- ordered NaNbSe0.5S1.5 [P3m1, No. 156]: r²SCAN electron DOS mass m_de 2.2 m₀, N_c at 300 K 8e+19 cm⁻³, CB1–CB2 separation 0.52 eV, m_h* 0.68 m₀, hole DOS mass m_dh 0.68 m₀, 300 K effective density of valence-band states N_V 1.4e+19 cm⁻³
- MoVSr2O6 [Cmmm, No. 65]: r2SCAN+U electron DOS mass m_de 5.1 m₀, N_c at 300 K 2.9e+20 cm⁻³, energy difference from the first conduction band to the next with the same spin 0.03 eV, energy separation to the opposite-spin conduction band minimum 0.02 eV, m_h* 1.5 m₀, hole DOS mass m_dh 1.9 m₀
- TiAg3KS4 [P-43m, No. 215]: r2SCAN+rVV10 electron DOS mass m_de 0.70 m₀, N_c at 300 K 1.5e+19 cm⁻³, CB1–CB2 separation 0.24 eV, m_h* 0.82 m₀, hole DOS mass m_dh 2.0 m₀, 300 K effective density of valence-band states N_V 7.3e+19 cm⁻³
- C20H15NS [P21, No. 4]: r2SCAN+rVV10 electron DOS mass m_de 6.9 m₀, N_c at 300 K 4.5e+20 cm⁻³, CB1–CB2 separation 0.00 eV, m_h* 8.0 m₀, hole DOS mass m_dh 6.5 m₀, 300 K effective density of valence-band states N_V 4.2e+20 cm⁻³
- LiH3S2 [C2/m, No. 12]: r2SCAN+rVV10 electron DOS mass m_de 0.66 m₀, N_c at 300 K 1.4e+19 cm⁻³, CB1–CB2 separation 0.24 eV, m_h* 1.8 m₀, hole DOS mass m_dh 6.5 m₀, 300 K effective density of valence-band states N_V 4.2e+20 cm⁻³
- BeMgS2 [P-4m2, No. 115]: r²SCAN electron DOS mass m_de 0.50 m₀, N_c at 300 K 8.7e+18 cm⁻³, CB1–CB2 separation 0.75 eV, m_h* 1.0 m₀, hole DOS mass m_dh 3.1 m₀, 300 K effective density of valence-band states N_V 1.3e+20 cm⁻³
- Mn2Ti3WP6O24 [R3, No. 146]: r2SCAN+U electron DOS mass m_de 11 m₀, N_c at 300 K 9.5e+20 cm⁻³, energy difference from the first conduction band to the next with the same spin 0.07 eV, energy separation to the opposite-spin conduction band minimum 0.07 eV, hole DOS mass m_dh 12 m₀, 300 K effective density of valence-band states N_V 1e+21 cm⁻³
- In2SrP2 [P63/mmc, No. 194]: r2SCAN+rVV10 electron DOS mass m_de 0.11 m₀, N_c at 300 K 9.6e+17 cm⁻³, CB1–CB2 separation 0.66 eV, m_h* 0.19 m₀, hole DOS mass m_dh 0.30 m₀, 300 K effective density of valence-band states N_V 4.1e+18 cm⁻³
- K2PoCl8 [C2/m, No. 12]: r2SCAN+rVV10 electron DOS mass m_de 13 m₀, N_c at 300 K 1.2e+21 cm⁻³, CB1–CB2 separation 0.64 eV, m_h* 4.0 m₀, hole DOS mass m_dh 10 m₀, 300 K effective density of valence-band states N_V 8.3e+20 cm⁻³
- CsNa2PuF6 [R3]: r²SCAN electron DOS mass m_de 23 m₀, N_c at 300 K 2.7e+21 cm⁻³, energy difference from the first conduction band to the next with the same spin 0.09 eV, energy separation to the opposite-spin conduction band minimum 1.15 eV, hole DOS mass m_dh 34 m₀, 300 K effective density of valence-band states N_V 4.9e+21 cm⁻³
- AlNi2YSr2O7 [Ima2, No. 46]: r2SCAN+U electron DOS mass m_de 1.3 m₀, N_c at 300 K 3.6e+19 cm⁻³, energy difference from the first conduction band to the next with the same spin 0.00 eV, m_h* 1.1 m₀, hole DOS mass m_dh 3.4 m₀, 300 K effective density of valence-band states N_V 1.6e+20 cm⁻³
- Ga2TlLiCl8 [R-3, No. 148]: r2SCAN+rVV10 electron DOS mass m_de 1.9 m₀, N_c at 300 K 6.8e+19 cm⁻³, CB1–CB2 separation 0.22 eV, m_h* 7.4 m₀, hole DOS mass m_dh 15 m₀, 300 K effective density of valence-band states N_V 1.5e+21 cm⁻³
- ZnNaPO4 [I-4, No. 82]: r²SCAN electron DOS mass m_de 0.51 m₀, N_c at 300 K 9e+18 cm⁻³, CB1–CB2 separation 4.22 eV, m_h* 6.7 m₀, hole DOS mass m_dh 21 m₀, 300 K effective density of valence-band states N_V 2.5e+21 cm⁻³
- BiCsF4 [Cmcm, No. 63]: r²SCAN electron DOS mass m_de 3.5 m₀, N_c at 300 K 1.7e+20 cm⁻³, CB1–CB2 separation 0.00 eV, m_h* 0.84 m₀, hole DOS mass m_dh 1.9 m₀, 300 K effective density of valence-band states N_V 6.8e+19 cm⁻³
- NpAgTlS3 [Cmcm, No. 63]: r²SCAN electron DOS mass m_de 5.2 m₀, N_c at 300 K 3e+20 cm⁻³, energy difference from the first conduction band to the next with the same spin 0.00 eV, m_h* 2.3 m₀, hole DOS mass m_dh 3.9 m₀, 300 K effective density of valence-band states N_V 1.9e+20 cm⁻³
- CsRbHfO3 [Cmcm]: r²SCAN electron DOS mass m_de 0.43 m₀, N_c at 300 K 7.1e+18 cm⁻³, CB1–CB2 separation 1.09 eV, m_h* 3.1 m₀, hole DOS mass m_dh 6.3 m₀, 300 K effective density of valence-band states N_V 4e+20 cm⁻³
- WPtCuO6 [Pc, No. 7]: r²SCAN electron DOS mass m_de 5.9 m₀, N_c at 300 K 3.6e+20 cm⁻³, energy difference from the first conduction band to the next with the same spin 0.02 eV, m_h* 4.3 m₀, hole DOS mass m_dh 7.1 m₀, 300 K effective density of valence-band states N_V 4.8e+20 cm⁻³
- C26H20N2S6 [P-1]: r2SCAN+rVV10 electron DOS mass m_de 8.1 m₀, N_c at 300 K 5.8e+20 cm⁻³, CB1–CB2 separation 1.59 eV, m_h* 3.4 m₀, hole DOS mass m_dh 4.9 m₀, 300 K effective density of valence-band states N_V 2.7e+20 cm⁻³
- VCu3Te3S [R3m, No. 160]: r²SCAN electron DOS mass m_de 4.3 m₀, N_c at 300 K 2.3e+20 cm⁻³, CB1–CB2 separation 0.00 eV, m_h* 0.44 m₀, hole DOS mass m_dh 0.43 m₀, 300 K effective density of valence-band states N_V 7.2e+18 cm⁻³
- NaCu4(AsO4)3 [C2/c]: r²SCAN electron DOS mass m_de 10 m₀, N_c at 300 K 8.1e+20 cm⁻³, energy difference from the first conduction band to the next with the same spin 0.00 eV, m_h* 5.2 m₀, hole DOS mass m_dh 4.9 m₀, 300 K effective density of valence-band states N_V 2.7e+20 cm⁻³
- Tm2SmK3S6 [C2/m, No. 12]: r2SCAN+rVV10 electron DOS mass m_de 1.4 m₀, N_c at 300 K 4.1e+19 cm⁻³, CB1–CB2 separation 0.47 eV, m_h* 0.87 m₀, hole DOS mass m_dh 1.6 m₀, 300 K effective density of valence-band states N_V 5.3e+19 cm⁻³
- CuAgS [Fddd, No. 70]: r²SCAN electron DOS mass m_de 0.26 m₀, N_c at 300 K 3.4e+18 cm⁻³, CB1–CB2 separation 0.40 eV, m_h* 0.92 m₀, hole DOS mass m_dh 1.4 m₀, 300 K effective density of valence-band states N_V 4.4e+19 cm⁻³
- LiZnFeF6 [P321]: r2SCAN+U electron DOS mass m_de 34 m₀, N_c at 300 K 5e+21 cm⁻³, energy difference from the first conduction band to the next with the same spin 0.00 eV, m_h* 10 m₀, hole DOS mass m_dh 13 m₀, 300 K effective density of valence-band states N_V 1.1e+21 cm⁻³
- rhombohedral CeOF: r2SCAN+U electron DOS mass m_de 5.1 m₀, N_c at 300 K 2.9e+20 cm⁻³, energy difference from the first conduction band to the next with the same spin 0.18 eV, energy separation to the opposite-spin conduction band minimum 0.36 eV, m_h* 22 m₀, hole DOS mass m_dh 9.8 m₀